We ran r2SCAN-L on Ta$_{3}$W$_{4}$Cr [P4/mmm] (remark: doubtful: it includes the strain energy of another functional's geometry) and found that its ΔH$_{f}$ is 0.0 eV atom⁻¹.
When the Mg$_{6}$In$_{2}$N(111) surface [Fm$\bar{3}$m] (film 15.3 angstroms in thickness) is calculated with GGA-PBEsol, the workfunction is 3.9 eV.
When the Rb$_{3}$Cd$_{2}$Cl$_{7}$(001) surface [I4/mmm] (film 13.1 angstroms in thickness) is calculated with r2SCAN+D4, the electron affinity is 3.1 eV.
We ran GGA-PBEsol on AgCu2AuSn2 [Cmcm] and found that its ΔH$_{f}$ is -0.1 eV atom⁻¹.